Simulation summary

[G0W0@ωB97X-D3(BJ)//ωB97X-D3(BJ)] gaseous tmeda, name: tetramethylethylenediamine: binding energy of the occupied level numbered 1 from the HOMO, degenerate sets counted once = 8.4 eV, binding energy of the occupied level numbered 2 from the HOMO, degenerate sets counted once = 8.5 eV, binding energy of the occupied level numbered 3 from the HOMO, degenerate sets counted once = 12.1 eV, binding energy of the occupied level numbered 4 from the HOMO, degenerate sets counted once = 12.7 eV, binding energy of the occupied level numbered 5 from the HOMO, degenerate sets counted once = 13.0 eV, binding energy of the occupied level numbered 6 from the HOMO, degenerate sets counted once = 13.7 eV
[binary-encounter-Bethe (BEB) theory on Hartree-Fock orbitals with an ωB97M-V threshold] gaseous SiHBr3, name: tribromosilane (remark: this method missed its lab check): maximum total EI cross section = 14.4 Å²
[ωB97M-V/SMD//B3LYP-D4] Si–O scission by 2 HF(aq) in the Si(OSiH₃)(OH)₂-OH cluster representing SiO₂, reactants plus 3 explicit H2O, preformed etchant complex conc. 1 M, associative mechanism (remark: this method missed its lab check): gas-phase electronic energy component of the Gibbs free energy of activation at 25 °C = -29.1 kJ/mol, solvation contribution to the Gibbs free energy of activation (implicit solvent, 25 °C) = 11.8 kJ/mol, ZPE part of the Gibbs barrier (25 °C) = 15.4 kJ/mol, thermal enthalpy part of the Gibbs energy barrier at 25 °C = -3.6 kJ/mol, −TΔ‡S (25 °C) = 62.6 kJ/mol
[a collision-limit estimate on r²SCAN-D4//PBE0-D3(BJ)] the gas-phase reaction TiCl3(OMe) → TiCl2(OMe) + Cl (remark: not checked against measurements): log₁₀ of the upper-bound high-pressure-limit rate coefficient in s⁻¹ at 200 °C = -28.5, log₁₀ of the upper-bound high-pressure-limit rate coefficient in s⁻¹ at 300 °C = -20.5, log₁₀ of the upper-bound high-pressure-limit rate coefficient in s⁻¹ at 400 °C = -14.8
[r²SCAN+rVV10] β-ZrF₄(100) carrying one extra ZrF₄ formula unit, reaction ZrH3* + F* → ZrH3F(g) at the added Zr atom (originally bonded to 6 F), 1.54 nm² slab cell (remark: not checked against measurements): E_des of the etch product = 2.97 eV
[DFT-r2SCAN] amorphous mixed oxide of indium, gallium and zinc in the atomic proportions 2:1:2, O atom (bonded to 1 In, 1 Ga and 1 Zn; 3.19 Å from the defect) at an O vacancy holding two H (charge +2; as one H on metal and a hydroxyl; the missing O was bonded to 1 In, 1 Ga and 1 Zn; nearest metals Ga at 1.7 Å, In at 2.3 Å, Zn at 2.4 Å, In at 3.3 Å and Zn at 3.4 Å) (remark: such values missed their lab check; a learned potential made the glass): nuclear quadrupole coupling constant C_Q of ¹⁷O = 5.42 MHz, EFG asymmetry parameter η = 0.53
[ωB97X-D3(BJ)] homogeneous gas-phase protolytic reaction between Ti(NH₂)₃Br and NH₃ producing Ti(NH₂)₄ and HBr: length of the first reactant's titanium–bromine bond undergoing reaction = 2.39 Å, Ti–Br Mayer bond order in the first reactant (reacting bond) = 0.95, q(Ti) (Hirshfeld, reactant 1) = 0.52 e, H–N bond length (reacting bond, second reactant) = 1.01 Å, BO_Mayer(H–N) of the reacting bond in reactant 2 = 1.00
[DD-PBE0 on r²SCAN+rVV10 geometries] perovskite BaZrO₃:Al,Nb (1 Al_Zr + 1 Nb_Zr per 8 f.u.), lowest arrangement found, stress-free, space group Pm-3m (remark: not checked against measurements): calculated bandgap energy = 4.30 eV
[TASK] carbon on the oxygen site near the interface of a-SiO₂ on a-InGaZnO₄, distance from interface 2 into the amorphous InGaZnO₄: 2.5 Å (remark: one site in one model; a metastable level in HSE06; includes a wider rearrangement of the stack; an unsure charge correction; its depth differs with its charge; the same calculation in HSE06 missed its lab check): trap energy ET − EV for the +3/+2 transition, with respect to the a-InGaZnO₄ valence band = 1.02 eV
[harmonic transition-state theory on RPBE//rev-vdW-DF2] reaction H2O* + O* → 2 OH* on Si-terminated Mo3Si(110) precovered with 11.8 O per nm², slab cell with a surface area of 1.35 nm² (remark: the surface itself rearranges; the layer has a lower arrangement that the search missed; the layer rearranges into a higher form than its reference, and a lower one may exist): log10 of the reverse rate constant in s⁻¹ at 300 °C, per site at unit coverages = 0.6
[HSE06 on r²SCAN geometries] SiGe (F-43m) with Zn on 3.12% of the Ge sites (7.3×10²⁰ cm⁻³), ordered alloy, periodic array of neutral dopants, at the undoped r2SCAN lattice, no spin-orbit coupling (remark: not checked against measurements): hole Fermi energy (Ev − EF) with the acceptors replaced by host atoms and their holes compensated by jellium = 0.454 eV
[DFT-r2SCAN] Ru (Fm-3m), in hydrostatic tension (remark: run without spin, though a magnetic state lies lower at the highest stress): Ru–Ru distance for the most elongated neighbor pair under 0% average linear strain = 2.676 Å, Ru–Ru distance for the most elongated neighbor pair under 0.8% average linear strain = 2.698 Å, Ru–Ru distance for the most elongated neighbor pair under 2% average linear strain = 2.730 Å
[DFT-r2SCAN] antiferrodistortive TiSrO₃, Os atom occupying a Ti lattice site (Os_Ti), spin-polarized, total moment 3 μB at charge state +1 and 2 μB at charge state 0 (remark: depends on the cell's size; may include a distortion of the host itself; such barriers missed their lab check, and real ones can be far lower): classical barrier to electron trapping by the defect in charge state +1, from configuration-coordinate curves = 0.03 eV, Marcus barrier for conduction-band electron capture by the +1 charge state = 0.03 eV, classical thermal barrier for hole capture from the 1D configuration-coordinate model, starting charge state 0 = 0.60 eV, Eb (Marcus), hole capture, q = 0 = 0.67 eV
[r²SCAN+rVV10] otherwise H-terminated Si(111), band of the Ge-Cl stretch of Cl bonded to Ge (one mode per cell) at the reacting site before the step Cl* + H* → HCl(g) (at two neighbouring top atoms (Ge-Cl and Ge-H)), 1.2 nm² per periodic cell: harmonic vibrational frequency = 373 1/cm, harmonic frequency ω of the deuterated analog (D for H) = 373 1/cm
[RPBE] Ag on the Co site at the CSL interface between Si-terminated CoSi₂(111) and Ta-terminated TaN(0001) in the WC structure, one impurity atom per 0.86 nm², near-coincidence match of 7:12 surface cells, in-plane rotation 10.9°, misfit accommodated by straining TaN -2.2% and -2.2% (remark: the same calculation in r2SCAN missed its lab check; an idealized interface, with no sites tried inside the TaN; the conductor would break within itself first): change in Griffith work of interfacial separation per solute atom (Rice-Wang, negative if embrittling), solute on the CoSi₂ fracture surface = -0.73 eV
[ωB97X-D3(BJ)] pre-reaction complex for the gas-phase abstraction reaction Nb(CH₃O)₅ + O → Nb(CH₃O)₄(HCHO) + OH, spin triplet: molar entropy at 298 K and 1 bar referenced to the isolated reactants = -119.4 J/(mol K), length of the extra niobium-oxygen bond connecting the two reaction partners = 2.05 Å, MBO of the extra Nb–O bond between the two reactants = 0.69, O-O bond length for the extra bond linking the two reactants = 2.19 Å, Mayer bond order for the extra O-O bond linking the two reactants = 0.27, Hirshfeld partial charge summed over the first reactant's atoms = 0.19 e
[DLPNO-CCSD(T)/CBS//B3LYP-D4 plus ωB97M-V/SMD solvation] the aqueous reaction CH3C(O)OOH + H12Si6 (SMILES [SiH2]1[SiH2][SiH2][SiH2][SiH2][SiH2]1) → CH3COOH + H12OSi6 (SMILES O1[SiH2][SiH2][SiH2][SiH2][SiH2][SiH2]1), undissociated molecules at 1 mol/L in pure water, no explicit solvent (remark: checked against only a few measurements): change in Gibbs energy on reaction at 25 °C = -484.0 kJ/mol
[DFT-HSE06] interstitial oxygen in amorphous gallium zinc oxide (Ga:Zn = 1:5), at a site where it relaxes in charge state 0 to a peroxide ion, with O–Zn bonds of 2.02, 2.03 and 2.10 Å on one O and 1.96 and 2.16 Å on the other (remark: a learned potential made the glass; not checked against measurements, and a related check on crystals missed; the RPA puts such levels lower in energy; one site in one model; a lower form exists; includes a lasting rearrangement of the glass): (0/-2) thermodynamic transition level below the conduction band edge = 1.07 eV
[DFT-r2SCAN] a-InZnO (In:Zn = 2:1), Zn atom (bonded to 5 O; 3.78 Å from the defect) at an O vacancy holding one H (charge -1; as H on metal; the missing O was bonded to 2 In and 2 Zn; nearest metals Zn at 2.1 Å, Zn at 2.2 Å, In at 2.5 Å, In at 2.5 Å and In at 3.2 Å) (remark: such values missed their lab check; a learned potential made the glass; the structure isn't a minimum in HSE06; it may ionize in a larger cell; metals trap two of the electrons, and in HSE06 such forms are almost never as stable as charge +1; includes a lasting rearrangement of the glass): C_Q(⁶⁷Zn) = 16.7 MHz, EFG asymmetry parameter η = 0.69
[DFT-r2SCAN] ZrSiO₄ (I4₁/amd), H-vacancy pair (Hᵢ–V_O), charge state -3: net Bader charge of one oxygen atom located 3.4 Å from the centre of the defect = -1.50 e, O Bader charge (mean of 2 atoms, 4.3 Å from defect centre) = -1.48 e
[DFT-r2SCAN] an extra Rh atom in amorphous TeO2, charge -1, Fermi level at mid-gap, mean over cells' lowest sites (remark: not checked against measurements; a learned potential made the glass): solution energy referenced to bulk Rh = 0.99 eV, insertion energy relative to an isolated Rh atom = -4.42 eV
[DFT-r2SCAN] amorphous In-Ga-Zn oxide (In:Ga:Zn = 1:2:1), 13 non-hydroxyl O atoms (those within 4 Å of the defect) at interstitial H (charge -1; as a hydroxyl; nearest metals In at 2.6 Å, In at 2.6 Å, Ga at 2.7 Å, Ga at 2.8 Å and Ga at 3.0 Å) (remark: not checked against measurements; a learned potential made the glass; metals trap two of the electrons, and in HSE06 such forms are almost never as stable as charge +1; includes a lasting rearrangement of the glass; without the cell's charged background, about 0.2 eV higher per unit of positive charge): mean O 1s binding energy shift in the initial-state approximation, relative to the same atoms without the defect = 0.24 eV
[r²SCAN+rVV10] AlN(0001) with a full mixed monolayer on the first-layer Al atoms (75% OH, 25% H₂O), band of the Al-O stretch of OH2 bonded to Al (mixed with the motion of the slab's own bonds; 3 modes per cell), 1.0 nm² per periodic cell (remark: the slab has an unscreened polarization field): mean internuclear distance r of the bonds taking part in the stretch = 1.847 Å
[HSE06+D3(BJ)] interstitial H near the interface of amorphous Al2O3 on SnO(001), 0.4 Å deep in the amorphous Al₂O₃ measured from interface #1, number of bonds: 1 to O for charge +1 e, 1 to Sn for charge -1 e (remark: one site in one model): total spin moment in charge state +1 = 0.00 Bohr magnetons, length of the shortest bond formed by the H atom, with O, charge state +1 = 0.983 Å, atomic charge of H in the intrinsic atomic orbital basis, charge state +1 = 0.37 e